Computed values

Crystal; Symmetry; Case; Functional; Result
CaAs2; P21/m; at T = 300 K; r2SCAN meta-GGA; "median speed (heat carriers along the best direction) 1.8 km/s; median lifetime (heat carriers along the best direction) 5.3 ps"
K2PdSe2; Immm; at 300 K; r2SCAN+rVV10; "median speed (heat carriers along the worst direction) 1.5 km/s; median lifetime (heat carriers along the worst direction) 13 ps"